Computed values

Q: What does DFT (LDA) give for tetragonal (P42/nmc) ZrO<sub>2</sub> co-doped with 9.38 at.% Y and 9.38 at.% V (cation basis) (fully relaxed, single Zr<sub>26</sub>Y<sub>3</sub>V<sub>3</sub>O<sub>64</sub> SQS) (remark: the same calculation in r2SCAN+rVV10 missed its lab check)?
A: The mean static k value at fixed strain is 35.0, the lowest principal low-frequency permittivity at constant strain, electronic plus ionic is 25.6, the intermediate principal value of the clamped static dielectric tensor is 35.6 and the greatest principal value of the static relative permittivity tensor at zero strain change is 43.8.